First-principles data

formula & system & theory & remark & activation barrier from reactants adsorbed at infinite separation [eV] \\
\hline
reaction H2O* + O* → 2 OH* on Al/Cu-terminated η2-CuAl(001) (axes b < c < a) & - & rev-vdW-DF2 & this method missed its lab check & 0.19 \\
conversion of adsorbed CHCHCHC and adsorbed oxygen into adsorbed CCHCHC and adsorbed OH on Pt(111) & - & r2SCAN+rVV10//rev-vdW-DF2 & the same calculation in rev-vdW-DF2 missed its lab check & 1.42 \\
the reaction Al(CH3CH(CH2)CH3)2* + TiI4* → Al(CH3CH(CH2)CH3)2I* + TiI3* on Al-terminated Al3Ti(110) & - & optB88-vdW//rev-vdW-DF2 & the same calculation in rev-vdW-DF2 missed its lab check & 0.60 \\
acac_ad + H$_2$O_ad → Hacac_ad + OH_ad on the (100) surface of Ir & Hacac: acetylacetone (enol), acac: acetylacetonate & rev-vdW-DF2 & this method missed its lab check & 0.58 \\
reaction SiF* + H* → HF* + Si* on Si-terminated ZrSi2(021) (axes c < a < b) & - & optB88-vdW//rev-vdW-DF2 & the same calculation in rev-vdW-DF2 missed its lab check & 2.42 \\
the reaction Me-amd* + CH3CH2OH* → HMe-amd* + CH3CH2O* on Co(0001) & HMe-amd: N,N'-dimethylacetamidine, Me-amd: N,N'-dimethylacetamidinate & optB88-vdW//rev-vdW-DF2 & the same calculation in rev-vdW-DF2 missed its lab check & 0.07 \\
cyclo[C(CH$_2$CH$_3$)CH(O)CHCHCH]* + O* → cyclo[C(CHCH$_3$)CH(O)CHCHCH]* + OH* on Rh(100) & - & optB88-vdW//rev-vdW-DF2 & the same calculation in rev-vdW-DF2 missed its lab check & 0.93 \\
the reaction Hf(CH3)2Cp2* + H* → Hf(CH3)Cp2* + CH4* on Hf/N-terminated HfN(100) & - & optB88-vdW//rev-vdW-DF2 & the same calculation in rev-vdW-DF2 missed its lab check; an adsorbed state has a lower form, perhaps behind a barrier; further bonds break past the saddle & 1.84 \\
Si$_2$H$_6$* + I* → SiH$_3$SiH$_2$* + HI* at the Si-terminated (110) facet of Mo$_3$Si with 5.9 I per nm² already preadsorbed & A = 1.35 nm² & r2SCAN+rVV10//rev-vdW-DF2 & the same calculation in rev-vdW-DF2 missed its lab check on clean surfaces' barriers; it may split as it lands; the barrier may be too high, as the path starts above the reactants' lowest state; the layer rearranges into a higher form than its reference, and a lower one may exist & 1.42 \\
conversion of adsorbed CH$_2$CHCH$_2$O and adsorbed oxygen into adsorbed CH$_2$CHCHO and adsorbed OH on Ni(111) & - & r2SCAN+rVV10//rev-vdW-DF2 & the same calculation in rev-vdW-DF2 missed its lab check & 1.38 \\
reaction MoCl$_5$* + SiCl$_3$* → MoCl$_4$* + SiCl$_4$* on hexagonal MoSi$_2$(10-11) with Si termination & - & rev-vdW-DF2 & this method missed its lab check; the surface itself rearranges; further bonds break past the saddle & 0.93 \\
reaction NH$_3$* + Br* → NH$_2$* + HBr* on Sc/Si-terminated ScSi(010) (axes c < a < b) & - & r2SCAN+rVV10//rev-vdW-DF2 & the same calculation in rev-vdW-DF2 missed its lab check; a lower minimum lies just before the saddle & 2.70 \\